Compound & Case & Functional & In-C distance (breaking bond) [Å] & In-C Mayer bond order (breaking bond) & H-Cl distance (breaking bond) [Å] & H-Cl Mayer bond order (breaking bond) & In-Cl distance (forming bond) [Å] & In-Cl Mayer bond order (forming bond) \\
\hline
the transition state of the gas-phase protolysis In(CH3)2Cl + HCl → In(CH3)Cl2 + CH4 & singlet path & ωB97X-D3(BJ) & 2.26 & 0.71 & 1.49 & 0.56 & 2.65 & 0.42 \\